An In atom (bonded to 4 O; to 5 O without the defect; 2.53 Å from the defect) at an O vacancy holding one H (charge +1; as H on metal; the missing O was bonded to 1 In, 1 Ga and 2 Zn; nearest metals Zn at 1.7 Å, Zn at 1.9 Å, Ga at 2.2 Å, In at 2.5 Å and Zn at 3.1 Å) in low-density a-InGaZnO4 (ρ = 4.75 g/cm³) was studied in DFT-r2SCAN (remark: such values missed their lab check, which had only other elements; a learned potential made the glass), where its C_Q (e²qQ/h) of ¹¹⁵In equals 305 MHz and its asymmetry parameter of the nuclear quadrupole interaction equals 0.64.

An In atom (bonded to 6 O; 3.73 Å from the defect) at an O vacancy holding one H (charge +1; as H on metal; the missing O was bonded to 3 In; nearest metals In at 2.0 Å, In at 2.1 Å, In at 2.2 Å, In at 3.7 Å and In at 3.7 Å) in In-Ga-O in the amorphous phase (In:Ga at. ratio 3:1) was studied in HSE06 on r2SCAN geometries (remark: such values missed their lab check, which had only other elements; a learned potential made the glass), where its C_Q (e²qQ/h) of ¹¹⁵In equals 186 MHz.